Crystal & Symmetry & Case & Method & Remark & Result \\
\hline
SiO2(101) (α-cristobalite, single SiOH: 4.9 nm⁻²) & - & C atom (in C10H24MoN3; bonded to 3 H and N; one of 2 alike) of the adsorbed product of the step O-H* + Mo(NtBu)2(NMe2)2 → O-Mo(NtBu)2(NMe2)* + HNMe2, coverage 0.61 per nm² & r2SCAN+rVV10 & the product may have lower forms & shortest bond length C-H 1.09 Å; longest bond length C-H 1.10 Å; bond length C-N 1.45 Å; height above the adsorbate-free surface's top heavy atom 2.7 Å \\
surface reaction CpAl(CH3CH(CH2)CH3)2(ads) → Al(CH3CH(CH2)CH3)2(ads) + Cp(ads) on Al/Rh-terminated RhAl(110) & - & - & RPBE//rev-vdW-DF2 & this method puts whole depositions too far uphill & reaction energy (each species adsorbed separately) -0.43 eV \\
vacancy of N in free-standing monolayer h-BN & - & - & r2SCAN+rVV10 & such values missed their lab check & transition level above valence band (+1/0) 2.04 eV; transition level relative to the vacuum level (+1/0) -4.01 eV; transition level above valence band (0/-1) 4.23 eV; transition level relative to the vacuum level (0/-1) -1.81 eV \\
Al(CH3) adsorbed on Mo(321) & - & - & r2SCAN+rVV10//rev-vdW-DF2 & the same calculation in rev-vdW-DF2 missed its lab check & formation energy (against Al(s), CH4(g) and H2(g)) -1.28 eV \\
gold & Fm-3m, No. 225 & Ni substituting for Au at the unstable stacking fault for 1/6[11-2] slip on (111) & r2SCAN meta-GGA & not checked against measurements & segregation energy (on the site nearest the fault plane, negative if bound) 0.085 eV; segregation energy (on the lowest site near the fault, negative if bound) 0.005 eV; change in the fault energy per 1% of sites (estimated for a dilute random solution) 2.1 mJ/m² \\
RuAl(110) (clean surface) & - & surface Al atom (bonded to 6 Ru and 4 Al, and to Si of the adsorbate; 0.1 Å below the adsorbate-free surface's top heavy atom) beside reacted SiMeCl3 (split into CH3Si (on Al and Ru) and 3 × Cl (on Al and Ru)), coverage 1.00 per nm² & r2SCAN ΔSCF on r2SCAN+rVV10 geometries & its lab check passed, but had no case like this; its calibration, in a metal, may not carry over; other products may be lower & core-level Al 2p3/2 binding energy (from the Fermi level, calibrated to one measured line) 71.94 eV \\
gas-phase dissociative ionization e⁻ + Si(CH2SiMe3)(OMe)3 → Si(CH2SiMe3)(OMe)2 + OCH3⁺ (rearranged) + 2 e⁻ & - & - & B2GP-PLYP-D3(BJ)//ωB97X-D3(BJ) & not checked against measurements & thermochemical threshold energy at 0 K 12.39 eV \\
an isolated pair of neutral Sr and Ir atoms & - & lowest electronic state found, head-on collision, by centre-of-mass energy & scalar-relativistic LDA & not checked against measurements; lacks spin-orbit coupling, which matters here & distance of closest approach (at 1 eV) 1.741 Å; distance of closest approach (at 3 eV) 1.687 Å; distance of closest approach (at 10 eV) 1.567 Å; distance of closest approach (at 30 eV) 1.397 Å; distance of closest approach (at 100 eV) 1.166 Å \\
melt-quenched amorphous InGaZnO4 (quench rate 270 K/ps) & - & O atom (neighbours Zn at 1.87 Å (which has 4 O), Zn at 1.98 Å (5 O), In at 2.08 Å (6 O), In at 2.22 Å (6 O)), defect-free, quenched sample 3, 1 eV broadening, energy scale calibrated to ZnO's measured peak & r2SCAN with a full core hole & such values missed their lab check; a learned potential made the glass & onset of the O K-edge absorption (where the cross-section reaches 0.25 Mb) 532.28 eV; centroid of the O K-edge absorption (over 528 to 548 eV) 538.78 eV; peak energy of the O K-edge absorption (1st of 2 peaks) 534.7 eV; peak energy of the O K-edge absorption (2nd of 2 peaks) 538.3 eV \\
a-HfO2 (6.7 OH/nm²) & - & reaction Ru(tmm)(CO)3 → Ru(tmm)(CO)2* + CO (Ru(tmm)(CO)3 = tricarbonyl(trimethylenemethane)ruthenium) at a full inhibitor layer of acetic acid (bound by AcOH + OH* → C2H3O2* + H2O; 6.7 per nm²), less one molecule per cell,, 1.19 nm² cell, gas at 10 Pa & transition-state theory on r2SCAN+rVV10 & not checked against measurements; a surface atom is drawn up, over an unknown barrier; from a constrained structure, not a true saddle; one patch of a glass that a learned potential made; the final products' energy is unknown; with estimated vibrations & log10 of the net rate per site in s⁻¹, ignoring competing reactions (150 °C) -52.3; log10 of the net rate per site in s⁻¹, ignoring competing reactions (250 °C) -42.4; log10 of the net rate per site in s⁻¹, ignoring competing reactions (350 °C) -35.6 \\
gas-phase dissociative electron attachment e⁻ + Mo(CO)3(CNMe) → Mo(CO)3 + CNMe⁻ (as loosely held pieces) & - & CNMe: methyl isocyanide & PBE0-D3(BJ)//ωB97X-D3(BJ) & not checked against measurements & thermochemical threshold energy at 0 K 2.18 eV \\
gas-phase dissociative ionization e⁻ + AlMe(NMe2)2 → Al(NMe2)2 + CH3⁺ + 2 e⁻ & - & - & B2GP-PLYP-D3(BJ)//ωB97X-D3(BJ) & not checked against measurements & thermochemical threshold energy at 0 K 13.31 eV \\